Simulation summary

a mean-field microkinetic model on RPBE//rev-vdW-DF2 (worse than guessing on published processes) run on thermal ALD of Rh on the Rh(211) surface from alternating pulses of [RhCl(PF3)2]2 and Al(CH3)3, doses: 10 Pa for 2 s then 100 Pa for 10 s, with 5 s purges (remark: this model missed its lab check; every site acts as a step edge in the model; saturation is unsure, as dense layers rebuild the surface; no growth of Rh, with solid C favoured; that may be false, as this functional puts deposition too far uphill) finished: net per-cycle Rh growth at 100 °C = 0.00 atoms/nm², net per-cycle Rh growth at 200 °C = 0.00 atoms/nm², net per-cycle Rh growth at 300 °C = 0.00 atoms/nm², net per-cycle Rh growth at 400 °C = 0.00 atoms/nm²
a mean-field microkinetic model on r2SCAN+rVV10//rev-vdW-DF2 (worse than guessing on published processes) run on thermal ALD of RhSi on Si-terminated MnP-type RhSi(011) (axes b < a < c) from Rh(C2H4)2Cp, then SiHCl3, then H2, doses: 10 Pa for 2 s then 100 Pa for 10 s then 100 Pa for 10 s, with 5 s purges (remark: this model missed its lab check; the model has no sink for the precursor's carbon, so any that stays limits growth; some by-products' volatility is assumed; no growth of RhSi, with solid SiC favoured; that may be false, as this functional puts deposition too far uphill) finished: net per-cycle Rh growth at 100 °C = 0.00 atoms/nm², net per-cycle Si growth at 100 °C = 0.00 atoms/nm²